{"formula": "laurionite-type HIOSr", "case": "(010) surface, 6.3 Å film", "xc": "DFT-PBEsol", "E_vac − E_CBM [eV]": 1.87}
{"formula": "Chevrel-phase KMo6S8", "case": "neutral interstitial O atom, 30-atom cell, from the pure elements", "xc": "r2SCAN+D3(BJ)", "ΔE_f [eV]": -0.53}
{"formula": "tetragonal AgCu2GaS4", "sg": "I-42m", "case": "Sn incorporated on the Ga sublattice, 1 in 4", "xc": "DFT-HSE06", "DOS near E_F (about ±0.4 eV) [states/eV per atom]": 0.503}
{"formula": "SnZnS2", "case": "Cu substituting for Zn in a sheet, 1 in 8", "xc": "GAM", "remark": "doubtful: it includes the strain energy of another functional's geometry", "substitution energy E_sub [eV]": 1.39}
{"formula": "orthorhombic Ge2Si", "sg": "Pmm2", "case": "neutral missing Si atom (site 3 of 4), 48-atom cell, Si-rich", "xc": "BEEF-vdW", "remark": "doubtful: it includes the strain energy of another functional's geometry", "ΔE_f [eV]": 2.59}
{"formula": "cubic IrPdTi6", "sg": "Pm-3", "case": "neutral Pd-on-Ti antisite, 32-atom cell, from the pure elements", "xc": "DFT-HSE06", "remark": "doubtful: it includes the strain energy of another functional's geometry", "ΔE_f [eV]": -1.24}
{"formula": "D022 MoNi3", "case": "neutral missing Ni atom (site 1 of 2), 36-atom cell", "xc": "DFT-r2SCAN", "DOS near E_F (about ±0.4 eV) [states/eV per atom]": 0.782}
{"formula": "tetragonal CoRhTi4", "sg": "P4/mmm", "xc": "SevenNet-l3i5 (machine-learned potential)", "B_0 [GPa]": 158}
{"formula": "Au6CuSn12", "sg": "R-3", "xc": "DFT-PBEsol", "cell volume per atom [Å3/atom]": 25.1}
{"formula": "hexagonal BaCdOSe", "sg": "P6_3mc", "case": "Cu incorporated on the Cd sublattice, 1 in 8", "xc": "vdW-DF2", "calculated largest gap near E_F [eV]": 1.235, "calculated ε(lowest unoccupied) − ε(highest occupied) [eV]": 0.000}
{"formula": "orthorhombic CGeSiSn", "sg": "Pmm2", "case": "(010) surface, 5.6 Å film", "xc": "r2SCAN+D3(BJ)", "DOS near E_F (about ±0.2 eV) [states/eV per atom]": 0.412}
{"formula": "tetragonal CuRh5Ti4", "sg": "P4/mmm", "case": "neutral missing Rh atom (site 1 of 3), 40-atom cell", "xc": "optB88-vdW", "DOS near E_F (about ±0.4 eV) [states/eV per atom]": 0.804}
{"formula": "trigonal Co7FeNi2", "sg": "P3m1", "case": "Ru incorporated on the Co sublattice (site 2 of 7), 3.57% Ru", "xc": "DFT-PBEsol", "DOS near E_F (about ±0.4 eV) [states/eV per atom]": 1.099, "spin polarization near the Fermi level [%]": -34.59, "total spin magnetic moment of the cell [Bohr magnetons]": 56.02, "maximum local spin moment [Bohr magnetons]": 2.296}
{"formula": "Ta3Mo2", "sg": "I4/mmm", "case": "(110) surface, 6.8 Å film", "xc": "DFT-r2SCAN", "surface energy γ [J m-2]": 2.85}
{"formula": "D022 vanadium trialuminide", "case": "Rh incorporated on the Al sublattice (site 2 of 2), 1 in 27", "xc": "MS1", "DOS near E_F (about ±0.4 eV) [states/eV per atom]": 0.472}
{"formula": "orthorhombic Pd2Se3", "sg": "Cmcm", "case": "isolated sheet, 3 layers", "xc": "PET-OMAD-S+D3(BJ) (machine-learned potential)", "cleaving energy [J m-2]": 0.75}
{"formula": "tetragonal BiGa2P", "sg": "I-42d", "case": "(110) surface, 6.2 Å film", "xc": "DFT-r2SCAN", "E_vac − E_CBM [eV]": 4.60}
{"formula": "rhombohedral Al5CuNi2", "sg": "R3m", "case": "(11-20) surface, 6.9 Å film", "xc": "DFT-PBEsol", "workfunction [eV]": 4.31}
{"formula": "rhombohedral AsCdNTh", "sg": "R-3m", "case": "neutral missing As atom, 32-atom cell", "xc": "DFT-HSE06", "calculated ε(lowest unoccupied) − ε(highest occupied) [eV]": 0.000}
{"formula": "GaAl3BAs5", "sg": "R3m", "case": "(11-20) surface, 5.8 Å film", "xc": "HSEsol", "ionisation energy [eV]": 5.12}
{"formula": "L21 AlHfNi2", "case": "Ga incorporated on the Hf sublattice, 1 in 8", "xc": "SevenNet-0 (machine-learned potential)", "substitution energy E_sub [eV]": 0.96}
{"formula": "trigonal Al2InN4Sc", "sg": "P3m1", "case": "neutral interstitial Li atom, 32-atom cell, from the pure elements", "xc": "DFT (LDA)", "remark": "doubtful: it includes the strain energy of another functional's geometry", "ΔE_f [eV]": 0.88}
{"formula": "orthorhombic Hg4SSe3", "sg": "Pmn2_1", "case": "P incorporated on the Se sublattice (site 2 of 2), 1 in 12", "xc": "M08-SO", "remark": "doubtful", "total spin magnetic moment of the cell [Bohr magnetons]": 1}
{"formula": "tetragonal BrCsO4", "sg": "I4_1/amd", "case": "neutral missing Br atom, 24-atom cell, from the pure elements", "xc": "DFT-r2SCAN", "ΔE_f [eV]": 0.42}